r²SCAN+rVV10 run on Fd-3m ZnCr2O4(100) on I4/m Ba2CaWO6(001) finished: W_sep = 1.97 J/m², smallest cross-interface atomic separation = 1.79 Å, interface dipole potential = 2.65 eV
r²SCAN+rVV10 run on R-3 MgPdF6(0001) on Fm-3m CaF2(111) finished: W_sep = 0.41 J/m², smallest cross-interface atomic separation = 1.90 Å, interface dipole potential = 1.50 eV
r2SCAN run on Cu on ZnS(001) finished: specific interface energy γi = 1.05 J/m²
r²SCAN+rVV10 run on InSb(110) on top of MgAl2O4(110) finished: W_sep = 0.54 J/m², smallest cross-interface atomic separation = 2.17 Å, interface dipole potential = 0.09 eV
r2SCAN run on a-HfSiO4 covered by MgPt (remark: a learned potential made the glass) finished: electrode work function (WF) after interface cleavage = 3.400 eV, unrelaxed W_sep = 1.440 J/m²
r²SCAN+rVV10 with HSE06 band edges run on HgF2(110) on V2MoO8(010) finished: valence-band offset (HgF2 minus V2MoO8) = -0.70 eV, conduction-band offset (HgF2 minus V2MoO8) = -0.16 eV
r2SCAN run on ZrGe on Ge(110) finished: specific interface energy γi = 1.16 J/m²
r²SCAN+rVV10 run on InSb(110) on top of PtO2(110) finished: W_sep = 1.99 J/m², smallest cross-interface atomic separation = 2.12 Å, interface dipole potential = -2.70 eV
HSE06+SOC run on CdSSe (Se fraction 0.5)/AlAs0.1875P0.25Sb0.5625 heterostructure on InP(110) (remark: this method failed a lab check: barrier for electrons) finished: conduction-band offset (AlAs0.1875P0.25Sb0.5625 minus CdS0.5Se0.5) = 0.928 eV
r²SCAN+rVV10 run on tetragonal YSi2(001) on top of YB6(110) finished: W_sep = 2.37 J/m², smallest cross-interface atomic separation = 2.00 Å, ΔΦ (YSi2 relative to YB6) = -1.03 eV
r²SCAN+rVV10 run on TbMg(100) on top of Cu2CdSiS4(010) finished: smallest cross-interface atomic separation = 2.44 Å, interface dipole potential = -1.81 eV
r²SCAN+rVV10 run on V(110) on Ca-terminated orthorhombic perovskite-structured CaZrO3(010) finished: equilibrium interfacial distance d0 = 1.29 Å
r²SCAN with HSE06 band edges run on CuAl contact to ZnO(10-10) (remark: this method failed its lab check) finished: φBn = -0.39 eV, φBp = 2.89 eV
r2SCAN run on NbAu2 on Si(001) finished: specific interface energy γi = 0.91 J/m²
r²SCAN+rVV10 run on P6/mmm ThNi2(10-10) on Fm-3m GeTe(111) finished: smallest cross-interface atomic separation = 2.33 Å, interface dipole potential = -0.10 eV
r²SCAN+rVV10 with HSE06 band edges run on BaCO3(100) on RbLuSe2(10-14) finished: valence-band offset (BaCO3 minus RbLuSe2) = -2.80 eV, conduction-band offset (BaCO3 minus RbLuSe2) = 0.81 eV
r²SCAN+rVV10 run on ferroelectric orthorhombic ZrO2(100) on top of Mo(100) (remark: this method missed its lab check) finished: film material's bulk static relative permittivity normal to the interface = 21.5, high-frequency relative permittivity ε∞ of the film's bulk crystal along the interface normal = 4.96
r²SCAN+rVV10 with HSE06 band edges run on TiN(001) on Si3N4(0001) (α-silicon nitride type) finished: φBn = 3.55 eV
r2SCAN run on a-HfO2 covered by crystalline Ta3ZrN4, with 4.5 O/nm² at the interface (remark: a learned potential made the glass) finished: electrode work function (WF) after interface cleavage = 5.807 eV
r²SCAN+rVV10 run on InSe(0001) (P-6m2) on top of CrGeTe3(0001) finished: W_sep = 0.27 J/m², smallest cross-interface atomic separation = 3.88 Å, interface dipole potential = 0.04 eV
r²SCAN with HSE06 band edges run on Be contact to InGaP2(001) (remark: this method failed a lab check: a barrier's change between two contacts on one III–V crystal; this method failed a lab check: a barrier's change between two nitrides or other such compounds on Si or Ge) finished: φBn = 0.59 eV, φBp = 1.15 eV
r²SCAN+rVV10 run on Ni(001) on TaN(10−11) (ε-TaN type) finished: W_sep = 3.83 J/m², W_adh (upper limit 2 × metal surface energy) = 3.83 J/m², contact angle = 72 deg, equilibrium interfacial distance d0 = 1.41 Å
r²SCAN+rVV10 run on MgBr2(0001) on top of InPO4(010) finished: W_sep = 0.17 J/m², smallest cross-interface atomic separation = 3.06 Å, interface dipole potential = -0.16 eV
r²SCAN+rVV10 run on RbDyS2(10-14) on top of Cu2HgSiTe4(110) finished: W_sep = 0.47 J/m², smallest cross-interface atomic separation = 2.21 Å, interface dipole potential = -1.39 eV
r²SCAN+rVV10 run on WSi2(110) on top of MgTe(10-10) finished: smallest cross-interface atomic separation = 2.74 Å, interface dipole potential = -0.29 eV
r²SCAN with HSE06 band edges run on Cr contact to AlN(10-10) (remark: this method failed its lab check) finished: φBn = 2.43 eV, φBp = 3.18 eV
r²SCAN+rVV10 with HSE06 band edges run on Ga2Te5(101) on Ar(111) finished: valence-band offset (Ga2Te5 minus Ar) = 5.60 eV, conduction-band offset (Ga2Te5 minus Ar) = -3.31 eV
r²SCAN+rVV10 run on Fm-3m TbAs(100) on C2/c Y2SiO5(10-1) finished: smallest cross-interface atomic separation = 2.26 Å, interface dipole potential = 0.96 eV
r²SCAN with HSE06 band edges run on Sr5Si3 contact to Si(110), with interfacial Te (remark: this method failed its lab check) finished: φBn = 0.60 eV, φBp = 0.52 eV
r2SCAN run on ScCu on 3C-SiC(001) finished: specific interface energy γi = 0.83 J/m²
r²SCAN+rVV10 run on LaGa2(0001) on top of monoclinic HfZrO4(001) [ferroelectric hafnia (100)] (remark: this method failed a lab check: work of separation) finished: W_sep = 1.83 J/m²
r²SCAN with HSE06 band edges run on Yb contact to BeTe(001) (remark: this method failed a lab check: a barrier's change between two contacts on one III–V crystal; this method failed a lab check: a barrier's change between two nitrides or other such compounds on Si or Ge) finished: φBn = 0.67 eV, φBp = 1.74 eV